At the harmonic transition-state theory on optB88-vdW//rev-vdW-DF2 level, the surface reaction NH3_ads → NH2_ads + H_ads on single-crystal Ir(100) (remark: the same calculation in rev-vdW-DF2 missed its lab check on barriers) shows a log10(k_f/s⁻¹) at 200 °C of 1.7, a log10(k_f/s⁻¹) at 300 °C of 3.5, a log10(k_f/s⁻¹) at 400 °C of 4.8, a lg(k_rev/s⁻¹) at 300 °C, site-normalised, unit coverages of 1.0 and a log10 of the probability of reaction per surface impingement from the gas at 300 °C of -0.7. According to harmonic transition-state theory on r2SCAN+rVV10//rev-vdW-DF2, the reaction Pt(CH2CHCH2)2* → Pt(CH2CHCH2)* + CH2CHCH2* on Si-terminated PtSi(011) (axes b < a < c) precovered with 3.8 CH3 per nm² (1.58 nm² cell) (remark: the same calculation in rev-vdW-DF2 missed its lab check on clean surfaces' barriers; the layer rearranges into a higher form than its reference, and a lower one may exist; only an estimate, as no saddle converged; may be too fast, as any rise to the separated fragments isn't counted) has a log10(k_f/s⁻¹) at 200 °C of 8.8, a log10(k_f/s⁻¹) at 300 °C of 9.6, a log10(k_f/s⁻¹) at 400 °C of 10.2 and a log10 of the reactive sticking probability at 300 °C, assuming no blocking by the layer of 0.0. According to harmonic transition-state theory on optB88-vdW//rev-vdW-DF2, the reaction N2* → 2 N* on Al-terminated D023-ZrAl3(110) (remark: the same calculation in rev-vdW-DF2 missed its lab check on barriers) has a log10(k_f/s⁻¹) at 200 °C of 10.8, a log10(k_f/s⁻¹) at 300 °C of 11.3, a log10(k_f/s⁻¹) at 400 °C of 11.5, a lg(k_rev/s⁻¹) at 300 °C, site-normalised, unit coverages of -9.0 and a log10 of the probability of reaction per surface impingement from the gas at 300 °C of 0.0. According to harmonic transition-state theory on r2SCAN+rVV10//rev-vdW-DF2, the reaction Ru(C2H5)Cp(CO)2* → Ru(CH3CH)Cp(CO)2* + H* on Ru(10-15) precovered with 8.9 NH per nm² (1.69 nm² cell) (remark: the same calculation in rev-vdW-DF2 missed its lab check on clean surfaces' barriers; may be too fast, as any rise to the separated fragments isn't counted) has a log10(k_f/s⁻¹) at 200 °C of 13.0, a log10(k_f/s⁻¹) at 300 °C of 13.1, a log10(k_f/s⁻¹) at 400 °C of 13.1 and a log10 of the reactive sticking probability at 300 °C, assuming no blocking by the layer of 0.0. According to harmonic transition-state theory on r2SCAN+rVV10//rev-vdW-DF2, Si3H8* → SiH3SiHSiH3* + H* on CoSi(100) (Co/Si-terminated) with 0.6 nm⁻² of preadsorbed 1,4-diisopropyl-1,4-diazabutadiene (1.56 nm² cell, iPr-dad: 1,4-diisopropyl-1,4-diazabutadiene) (remark: the same calculation in rev-vdW-DF2 missed its lab check on clean surfaces' barriers; an adsorbate has partly split; an adsorbed state may be short-lived; it may split as it lands; the slab's lower magnetic state isn't used) has a log10(k_f/s⁻¹) at 200 °C of 10.1, a log10(k_f/s⁻¹) at 300 °C of 10.7 and a log10(k_f/s⁻¹) at 400 °C of 11.1. According to harmonic transition-state theory on optB88-vdW//rev-vdW-DF2, the reaction Al(CH3)2Cl* → Al(CH3)Cl* + CH3* on Al/Ni-terminated NiAl(110) precovered with 2.4 dmap per nm² (1.64 nm² cell, dmap: 1-dimethylamino-2-propoxide) (remark: the same calculation in rev-vdW-DF2 missed its lab check on clean surfaces' barriers; the layer has a lower arrangement that the search missed; the barrier may be too high, as the path starts above the reactants' lowest state; the layer rearranges into a higher form than its reference, and a lower one may exist; may be too fast, as any rise to the separated fragments isn't counted) has a log10(k_f/s⁻¹) at 200 °C of 8.0, a log10(k_f/s⁻¹) at 300 °C of 8.7 and a log10(k_f/s⁻¹) at 400 °C of 9.3. At the harmonic transition-state theory on optB88-vdW//rev-vdW-DF2 level, NH3_ads + Cl_ads → NH2_ads + HCl_ads on mixed Al/Cu-terminated θ-CuAl2(101) (remark: the same calculation in rev-vdW-DF2 missed its lab check on barriers) shows a lg(k_f/s⁻¹) at 200 °C, site-normalised, unit coverages of -0.3, a lg(k_f/s⁻¹) at 300 °C, site-normalised, unit coverages of 2.0, a lg(k_f/s⁻¹) at 400 °C, site-normalised, unit coverages of 3.7 and a lg(k_rev/s⁻¹) at 300 °C, site-normalised, unit coverages of 10.7. According to harmonic transition-state theory on rev-vdW-DF2, the surface reaction CF2C(O)CC(CF3)O_ads → CF3C(O)CC(CF)O_ads + F_ads on single-crystal Rh(100) (remark: this method missed its lab check on barriers) has a log10(k_f/s⁻¹) at 200 °C of 7.9, a log10(k_f/s⁻¹) at 300 °C of 8.9, a log10(k_f/s⁻¹) at 400 °C of 9.6 and a lg(k_rev/s⁻¹) at 300 °C, site-normalised, unit coverages of 2.0. According to harmonic transition-state theory on r2SCAN+rVV10//rev-vdW-DF2, the decomposition of adsorbed BOC(CH3)(CHC(CH3)(O)) to adsorbed acetylacetonate and adsorbed atomic boron on the (111) surface of molybdenum (acac: acetylacetonate) (remark: the same calculation in rev-vdW-DF2 missed its lab check on barriers) has a log10(k_f/s⁻¹) at 200 °C of 3.3, a log10(k_f/s⁻¹) at 300 °C of 5.0, a log10(k_f/s⁻¹) at 400 °C of 6.1 and a lg(k_rev/s⁻¹) at 300 °C, site-normalised, unit coverages of 2.2. According to harmonic transition-state theory on optB88-vdW//rev-vdW-DF2, the reaction MoI4* + H* → MoI3* + HI* on Si-terminated tetragonal MoSi2(112) precovered with 7.3 H per nm² (1.24 nm² cell) (remark: the same calculation in rev-vdW-DF2 missed its lab check on clean surfaces' barriers; the surface itself rearranges; the layer rearranges into a higher form than its reference, and a lower one may exist; it may split as it lands; only an estimate, as no saddle converged; may be too fast, as any rise to the separated fragments isn't counted) has a lg(k_f/s⁻¹) at 200 °C, site-normalised, unit coverages of -6.9, a lg(k_f/s⁻¹) at 300 °C, site-normalised, unit coverages of -3.4 and a lg(k_f/s⁻¹) at 400 °C, site-normalised, unit coverages of -1.0. According to harmonic transition-state theory on rev-vdW-DF2, Al(N(CH3)2)F* → Al(N(CH3)2)* + F* on Al-terminated Ni2Al3(10-11) (remark: this method missed its lab check on barriers) has a log10(k_f/s⁻¹) at 200 °C of 5.1, a log10(k_f/s⁻¹) at 300 °C of 6.3, a log10(k_f/s⁻¹) at 400 °C of 7.2 and a lg(k_rev/s⁻¹) at 300 °C, site-normalised, unit coverages of 7.4. According to harmonic transition-state theory on rev-vdW-DF2, the reaction Hf(HBr)NBr2* → HfNBr2* + HBr* on Hf/N-terminated HfN(100) (remark: this method missed its lab check on barriers; freeing the products takes more than this barrier; a reactant or product has no intact minimum) has a log10(k_f/s⁻¹) at 200 °C of 11.7, a log10(k_f/s⁻¹) at 300 °C of 11.8 and a log10(k_f/s⁻¹) at 400 °C of 11.9. According to harmonic transition-state theory on RPBE//rev-vdW-DF2, the reaction Si2H6* → 2 SiH3* on Ni/Si-terminated NiSi(111) precovered with 1.9 Me-amd per nm² (1.54 nm² cell, Me-amd: N,N'-dimethylacetamidinate) (remark: an adsorbed state may be short-lived; the search may have missed a lower arrangement of the layer; the barrier may be far too high, as the top wasn't joined to the reactant; getting through the layer probably has a higher barrier; no saddle, as the path falls straight to the products; the reactant is unbound in this method, so this means little) has a log10(k_f/s⁻¹) at 200 °C of 8.3, a log10(k_f/s⁻¹) at 300 °C of 8.6 and a log10(k_f/s⁻¹) at 400 °C of 8.8. At the harmonic transition-state theory on optB88-vdW//rev-vdW-DF2 level, the elementary step WOF4* → WOF3* + F* on Si-terminated WSi2(112) (tetragonal phase) at an initial F* coverage of 14.5 nm⁻² (in-plane cell area 1.24 nm²) (remark: the same calculation in rev-vdW-DF2 missed its lab check on clean surfaces' barriers; the surface itself rearranges; the layer has a lower arrangement that the search missed; the layer rearranges into a higher form than its reference, and a lower one may exist; may include a further rebuilding of the surface; may be too fast, as any rise to the separated fragments isn't counted) shows a log10(k_f/s⁻¹) at 200 °C of -9.1, a log10(k_f/s⁻¹) at 300 °C of -5.4 and a log10(k_f/s⁻¹) at 400 °C of -2.9. According to harmonic transition-state theory on rev-vdW-DF2, the reaction Ti(CH3NCH2)(N(CH3)2)Cl2* → Ti(N(CH3)2)Cl2* + CH3NCH2* on Si-terminated C49-TiSi2(021) (axes a < c < b) (remark: this method missed its lab check on barriers) has a log10(k_f/s⁻¹) at 200 °C of 5.2, a log10(k_f/s⁻¹) at 300 °C of 6.6, a log10(k_f/s⁻¹) at 400 °C of 7.6 and a lg(k_rev/s⁻¹) at 300 °C, site-normalised, unit coverages of 7.7. According to harmonic transition-state theory on RPBE//rev-vdW-DF2, CCHCC* dissociation into CCHC* and C* on Si-terminated HfSi(210), cell axes b < c < a has a log10(k_f/s⁻¹) at 200 °C of -0.3, a log10(k_f/s⁻¹) at 300 °C of 2.1 and a log10(k_f/s⁻¹) at 400 °C of 3.7. At the harmonic transition-state theory on optB88-vdW//rev-vdW-DF2 level, the reaction H2* → 2 H* on Si-terminated NiSi2(111) precovered with 7.8 H per nm² (in-plane cell area 1.15 nm²) (remark: the same calculation in rev-vdW-DF2 missed its lab check on clean surfaces' barriers; DFT didn't follow the whole path) shows a log10(k_f/s⁻¹) at 200 °C of -2.3, a log10(k_f/s⁻¹) at 300 °C of -0.3, a log10(k_f/s⁻¹) at 400 °C of 1.2, a lg(k_rev/s⁻¹) at 300 °C, site-normalised, unit coverages of 5.9 and a log10 of the reactive sticking probability at 300 °C, assuming no blocking by the layer of -11.7. At the harmonic transition-state theory on RPBE//rev-vdW-DF2 level, the reaction Mo((CH3)3CNH2)((CH3)3CN)(NH)* → Mo((CH3)3CN)(NH)* + (CH3)3CNH2* on Mo/N-terminated β-Mo2N(001) shows a log10(k_f/s⁻¹) at 200 °C of 11.2, a log10(k_f/s⁻¹) at 300 °C of 11.8 and a log10(k_f/s⁻¹) at 400 °C of 12.2. At the harmonic transition-state theory on rev-vdW-DF2 level, Si2H6* splitting into 2 SiH3* on Si-terminated TaSi2(10-12) precovered with 6.5 I per nm² (in-plane cell area 1.53 nm²) (remark: this method missed its lab check on clean surfaces' barriers; the surface itself rearranges; an adsorbed state may be short-lived; the layer rearranges into a higher form than its reference, and a lower one may exist; the search may have missed a lower arrangement of the layer; no saddle, and the path may rise further) shows a log10(k_f/s⁻¹) at 200 °C of -7.9, a log10(k_f/s⁻¹) at 300 °C of -4.9 and a log10(k_f/s⁻¹) at 400 °C of -2.8. At the harmonic transition-state theory on RPBE//rev-vdW-DF2 level, the reaction Sc(Me-amd)Cp2* → Sc(cyclo[CCHCHCHCH])(Me-amd)(Cp)* + H* on Al/Sc-terminated Al3Sc(111) precovered with 10.3 Sc per nm² (2.03 nm² cell, Me-amd: N,N'-dimethylacetamidinate) (remark: the program warned about an electronic state; an adsorbate's ring lies on the surface, and has nearly left its metal; an adsorbed state may be short-lived; it may split as it lands; the barrier may be far too high, as the path may not begin at the reactant's lowest pose; the surface itself rearranges; the barrier may be far too high, as the top wasn't joined to the reactant; no saddle, as the path falls straight to the products; may be too fast, as any rise to the separated fragments isn't counted) shows a log10(k_f/s⁻¹) at 200 °C of 0.9, a log10(k_f/s⁻¹) at 300 °C of 2.8 and a log10(k_f/s⁻¹) at 400 °C of 4.2. According to harmonic transition-state theory on r2SCAN+rVV10//rev-vdW-DF2, the reaction CH3CH2CH2* → CH3CHCH2* + H* on Pt(111) (remark: the same calculation in rev-vdW-DF2 missed its lab check on barriers) has a log10(k_f/s⁻¹) at 200 °C of 8.3, a log10(k_f/s⁻¹) at 300 °C of 9.1, a log10(k_f/s⁻¹) at 400 °C of 9.7 and a lg(k_rev/s⁻¹) at 300 °C, site-normalised, unit coverages of 4.1. According to harmonic transition-state theory on RPBE//rev-vdW-DF2, the reaction AlH2(EtCp)* → AlH(EtCp)* + H* on Al/Ru-terminated RuAl(110) (remark: an adsorbate's ring lies on the surface, and has nearly left its metal) has a log10(k_f/s⁻¹) at 200 °C of 12.2, a log10(k_f/s⁻¹) at 300 °C of 12.4 and a log10(k_f/s⁻¹) at 400 °C of 12.5. According to harmonic transition-state theory on RPBE//rev-vdW-DF2, the reaction TiCp2* → Ti(cyclo[CCHCHCHCH])(Cp)* + H* on Si/Ti-terminated Ti5Si3(0001) (remark: the program warned about an electronic state) has a log10(k_f/s⁻¹) at 200 °C of 7.1, a log10(k_f/s⁻¹) at 300 °C of 8.1 and a log10(k_f/s⁻¹) at 400 °C of 8.7. At the harmonic transition-state theory on r2SCAN+rVV10//rev-vdW-DF2 level, the dissociation of adsorbed CH3CHCH2 into adsorbed CH2CHCH2 and adsorbed H on the Si-terminated (011) surface of IrSi (b < a < c setting) precovered with 5.1 Cl per nm² (in-plane cell area 1.57 nm²) (remark: the same calculation in rev-vdW-DF2 missed its lab check on clean surfaces' barriers; the layer rearranges into a higher form than its reference, and a lower one may exist) shows a log10(k_f/s⁻¹) at 200 °C of 9.2, a log10(k_f/s⁻¹) at 300 °C of 9.9, a log10(k_f/s⁻¹) at 400 °C of 10.4 and a lg(k_rev/s⁻¹) at 300 °C, site-normalised, unit coverages of 7.7. According to harmonic transition-state theory on r2SCAN+rVV10//rev-vdW-DF2, the reaction Cu(hfac)* → Cu(CF3C(O)CC(CF3)O)* + H* on Al/Cu-terminated η2-CuAl(001) (axes b < c < a) (hfac: hexafluoroacetylacetonate) (remark: the same calculation in rev-vdW-DF2 missed its lab check on barriers; the barrier may be too low, as DFT didn't follow the whole path; a much lower path may exist) has a log10(k_f/s⁻¹) at 200 °C of -4.7, a log10(k_f/s⁻¹) at 300 °C of -1.4, a log10(k_f/s⁻¹) at 400 °C of 0.9 and a lg(k_rev/s⁻¹) at 300 °C, site-normalised, unit coverages of 7.6.